Simulation summary

| crystal | space group | case | method | remark | result |
|---|---|---|---|---|---|
| orthorhombic ordered In₀.₂Ga₀.₈As | Imm2, No. 44 | (100) surface, 6.2 Å thick film | WC | - | ionisation energy 5.0 eV |
| tetragonal NbVO₄ | I4₁md, No. 109 | - | WC | doubtful: it includes the strain energy of another functional's geometry | formation energy per atom -2.7 eV/atom |
| orthorhombic ordered Sn₀.₅Si₀.₅O₂ | Cmmm, No. 65 | N at the O position (N_{O}) (4-fold site), dopant: N, 12.5% | DFT-r2SCAN | - | calculated largest energy gap near the Fermi level 1.845 eV; calculated highest occupied to lowest unoccupied eigenvalue gap 1.845 eV |
| tetragonal Ti₂ZrN₂O | I4mm, No. 107 | (110) surface, 10.9 Å thick film | PET-OMAD-S (machine-learned potential) | - | specific surface energy 1.0 J m⁻² |
| monoclinic AlSc₃Y₂N₆ | C2/m, No. 12 | - | DFT-r2SCAN | - | bulk modulus B 197 GPa |
| rhombohedral InBP₂ | R3m, No. 160 | - | DFT-r2SCAN | - | atomic volume 18 A^3/atom |
| monoclinic LiAuTe₄ | P2/c, No. 13 | (010) surface, 4.4 Å thick film | DFT-PBE | - | electron affinity χ 4.1 eV |
| cubic Rh₄CdZnO₈ | F-43m, No. 216 | - | DFT-PBEsol | - | formation energy per atom -0.9 eV/atom |